When a C atom (bonded to 3 H and O; one of 2 alike) of gaseous dimethyl ether (Me2O) (isolated molecule) is calculated with r2SCAN+rVV10, the smallest bond length d(C–H) is 1.09 Å, the longest C–H bond length is 1.10 Å and the length of the C–O bond is 1.41 Å.
When the reaction B-O + NH3 → B-NH2 + H-O of one molecule with one B-O bond in B/P co-doped amorphous silica (3 B and 2 P per 14 Si, Si28B6P4O75 supercell) (at one 1.35 Å bond picked as typical, with the attacked B bonded to 3 O, and the leaving O to 1 B and 1 Si at an angle of 149° to the bond, at the transition state) is calculated with r2SCAN+rVV10 (remark: the glass is a bond-switching model), the imaginary wavenumber ν̃‡ with the spectator glass atoms fixed is 693 cm^-1, the leaving-group distance d(B–O_lg) at the attacked B is 1.78 Å, the interatomic distance from the attacked B center to the N of the reacting molecule is 1.53 Å, the distance between the attacking molecule's nitrogen and the transferring hydrogen is 1.42 Å and the O(leaving)–H(transferred) distance is 1.11 Å.
We ran transition-state theory on optB88-vdW//r2SCAN+rVV10 on the reaction C4H10O3P* → C4H9* + HO3P* at a full inhibitor layer of butylphosphonic acid (bound by BuPO3H2 → PC4H10O3* + H*; 3.8 per nm²) on bare C54-phase TiSi2(001) (1.57 nm² cell) (remark: r2SCAN+rVV10 missed its lab check on layers' densities and losses; the slab has a lower form; with estimated vibrations) and found that its log10 of the first-order rate constant of the forward reaction in s⁻¹ at 250 °C is -14.2.
When the SbF2 + O channel of gas-phase SbOF2 dissociation is calculated with CCSD(T)//ωB97X-D3(BJ) (remark: not checked against measurements), the BDE(0 K) is 3.18 eV.
We ran HSE06 ΔSCF on r2SCAN geometries on tungsten at an interstitial site (W_i) in monoclinic hafnium oxide (#14) (charge +2, atom: W with 7 O at 2.05 to 2.32 Å and 3 Hf at 2.55 to 2.83 Å, part of the defect) (remark: such values missed their lab check, which had only other elements) and found that its W 4f BE shift referenced to the tungsten-on-hafnium defect with charge +2 is -4.87 eV.
When indium incorporated on the tungsten sublattice (In_W) in 2H-tungsten disulfide is calculated with r2SCAN+rVV10, the QTAIM charge of the In atom with the defect in the 0 charge state is 1.36 e and the QTAIM charge of the In atom with the defect in the -2 charge state is 1.39 e.
When the reaction [C3H7O]* + Hf(NMe2)4 → NMe2* + [C3H7O]Hf(NMe2)3 (Hf(NMe2)4 = tetrakis(dimethylamido)hafnium) at a full inhibitor layer of isopropanol (bound by iPrOH → C3H7O* + ½ H2; 3.8 per nm²), less one molecule per cell, on bare Ru(0001) (1.57 nm² cell) is calculated with optB88-vdW//r2SCAN+rVV10 (remark: not checked against measurements), the E(adsorbed products) − E(separated reactants) is -0.49 eV and the ΔEr for non-interacting reactants going to non-interacting products is 0.04 eV.
When the gas-phase reaction Te(iPr)2 + NH3 → Te(iPr)(NH2) + C3H8 is calculated with transition-state theory on ωB97M(2)//PBE0-D3(BJ) (remark: not checked against measurements; the barrier from the reactants' complex may be much higher), the log10(k′/s⁻¹), with k′ the pseudo-first-order rate constant at 100 Pa co-reactant and 200 °C is -25.5, the log10(k′/s⁻¹), with k′ the pseudo-first-order rate constant at 100 Pa co-reactant and 300 °C is -20.5 and the log10(k′/s⁻¹), with k′ the pseudo-first-order rate constant at 100 Pa co-reactant and 400 °C is -17.1.
When the process SiCl(g) + e⁻ → Si(g) + Cl⁺(g) + 2e⁻ is calculated with CCSD(T)//ωB97X-D3(BJ) (remark: not checked against measurements), the 0 K thermochemical threshold energy is 17.22 eV.
We ran HSE06-D3(BJ)//r2SCAN+rVV10 on the reaction O-H* + MoOF4 → O-MoF4(OH)* on Cu2O(100) surface bearing 5.6 bridging OH groups per nm², representing the native oxide of copper (1.43 nm² cell) (remark: r2SCAN+rVV10 missed its lab check on barriers; its electronic state is in doubt) and found that its ΔETS (vs. separated reactants) is -0.19 eV.
We ran rev-vdW-DF2 on the band of the N-H stretch of weakly hydrogen-bonded NH2 bonded to Hf and Si (the lower in wavenumber of 2 such; one mode per cell) at the reacting site after the step N-HfCl3* + NH3 → N-HfCl2(NH2)* + HCl (earlier: HfCl4 binds at N-H and loses Cl as HCl) on β-phase Si3N4 (0001) surface with areal densities of 6.0 NH2/nm² and 6.0 NH/nm² (1.5 nm² cell) (remark: the product may have lower forms) and found that its average bond length for the stretching mode is 1.033 Å.
We ran r2SCAN+rVV10 on free-standing pristine monolayer 1H-MoS2 and found that its in-plane lattice constant is 3.176 Å.
When the (11-24) twin in WC-type MoP is calculated with GGA-PBEsol (remark: not checked against measurements), the grain boundary energy is 1.811 J/m^2.
When an O atom (bonded to 2 In and 1 Zn; 2.62 Å from the defect) at interstitial H (charge +1; as a hydroxyl; nearest metals In at 2.6 Å, In at 2.6 Å, Ga at 2.8 Å, Zn at 3.4 Å and In at 3.5 Å) in amorphous InGaZnO4 of low density (4.75 g/cm³) is calculated with r²SCAN (remark: not checked against measurements; a learned potential made the glass; without the cell's charged background, about 0.2 eV higher per unit of positive charge; with the core hole its sign may differ), the initial-state O 1s core-level shift (CLS) from the mean O binding energy in the defect-free film is -0.29 eV and the defect-induced initial-state shift in the O 1s binding energy of the same atom is 0.09 eV.
When chlorine incorporated on the oxygen sublattice (Cl_O) in paratellurite (tellurium dioxide) is calculated with r²SCAN, the closest chlorine–tellurium distance, charge state +1 is 2.49 Å, the off-centre displacement of the Cl atom at charge +1 is 0.26 Å, the closest chlorine–tellurium distance, charge state -1 is 2.55 Å and the off-centre displacement of the Cl atom at charge -1 is 0.31 Å.
We ran PBE0-D3(BJ)//ωB97X-D3(BJ) on the gas-phase dissociation IrMeF → IrF + CH3 (remark: not checked against measurements; includes a large, rough spin-orbit shift; a ground state's spin is unsure) and found that its BDE(0 K) is 2.86 eV.
We ran optB88-vdW//rev-vdW-DF2 on adsorbed Al(N(CH3)2)(C2H5)2 on the Al-terminated (110) facet of Al3Ti (remark: the same calculation in rev-vdW-DF2 missed its lab check on binding energies; some starts fell apart, so it may be short-lived) and found that its harmonic Gibbs free energy of adsorption at 10 Pa and 200 °C is -0.39 eV, its harmonic Gibbs free energy of adsorption at 10 Pa and 300 °C is -0.09 eV and its harmonic Gibbs free energy of adsorption at 10 Pa and 400 °C is 0.22 eV.
When AlCl adsorbed on Al/Ni-terminated NiAl(110) is calculated with detailed balance with unit sticking on optB88-vdW//rev-vdW-DF2 (remark: the same calculation in rev-vdW-DF2 missed its lab check on binding energies), the lg(k_des/s⁻¹) at T = 200 °C is -7.5, the lg(k_des/s⁻¹) at T = 300 °C is -3.5 and the lg(k_des/s⁻¹) at T = 400 °C is -0.7.
When amorphous indium zinc oxide (In:Zn = 1:3 in atomic ratio) with interstitial hydrogen is calculated with HISS (remark: a learned potential made the glass; not checked against measurements; some of its traps are shallow in r2SCAN, and may ionise in a larger cell), the site-to-site standard deviation of the energy difference between the OH configuration with two adjacent trapped electrons and the hydride configuration (q = -1) is 0.50 eV.
We ran PBE0-D3(BJ)//ωB97X-D3(BJ) on the gas-phase reaction MoOF4 + SiH(OSiH3)3 → MoH(OSi(OSiH3)3)F4 (second reactant: a molecular model of a hydride; surface modeled: silica) (remark: not checked against measurements) and found that its ΔrH(298 K) is 2.9 kJ/mol.
We ran a mean-field microkinetic model on rev-vdW-DF2 (worse than guessing on published processes) on thermally activated (plasma-free) ALD of WSi2 on tetragonal WSi2(112) with Si termination, half-cycles in the order WBr5, SiH3N(CH3)2 (doses: 10 Pa for 2 s then 100 Pa for 10 s, with 5 s purges) (remark: this model missed its lab check; growth from the precursor alone may be false; some by-products' volatility is assumed; saturation is unsure, as dense layers rebuild the surface; rests on which adsorbates are assumed to crowd each other; by-products leave only because the model's crowding weakens their binding; a dose's limit may be the assumed depth at some temperatures; near this end, the cycles swing, perhaps falsely, and their mean is taken) and found that its onset temperature of the ALD window in a scan from 50 to 400 °C is 250 °C.
When a Zn atom (bonded to 5 O; 3.29 Å from the defect) at interstitial H (charge -1; as H on metal; nearest metals In at 1.9 Å, In at 1.9 Å, In at 2.9 Å, Zn at 3.3 Å and Ga at 3.4 Å) in amorphous In-Ga-Zn-O (In:Ga:Zn = 2:1:1) is calculated with r²SCAN (remark: such values missed their lab check; a learned potential made the glass; usually not the lowest form at this charge), the electric quadrupole interaction constant C_Q(⁶⁷Zn) is -22.2 MHz and the η (EFG) is 0.41.
When tungsten at an interstitial site (W_i) in zinc blende gallium phosphide (in the growth that favours it most, with chemical potentials relative to the elements of 0 eV for W) is calculated with r2SCAN with HSE06 band edges (remark: a lower state may be missing; an unsure finite-size correction; not checked against measurements), the formation energy in the +4 charge state with the Fermi level at the valence band maximum is 3.96 eV and the formation energy in the +3 charge state with the Fermi level at the valence band maximum is 3.75 eV.
We ran CCSD(T)//ωB97X-D3(BJ) on the gas-phase dissociation SiH2(NEt2) → SiH2 + NEt2 (remark: not checked against measurements) and found that its BDE(0 K) is 2.93 eV.